DFT results

α-cristobalite SiO2(101) with 4.9 Cl per nm² and adsorbed HF, molecular adsorption, coverage 0.61 nm⁻² by r²SCAN+rVV10 => shortest hydrogen bond (F-H···O, from the adsorbate's H to the acceptor) 1.92 Å, largest change in F-H bond length on adsorption 0.010 Å
amorphous InGaZnO4 cooled from the melt at 270 K/ps, Zn atom (bonded to 4 O; 3.54 Å from the defect) at interstitial H (charge -1; as H on metal; nearest metals Ga at 1.6 Å, Ga at 2.0 Å, In at 2.6 Å, Zn at 3.5 Å and Zn at 3.5 Å) by LAK on r²SCAN geometries (remark: such values missed their lab check; a learned potential made the glass; usually not the lowest form at this charge) => quadrupole coupling C_Q of ⁶⁷Zn 16.7 MHz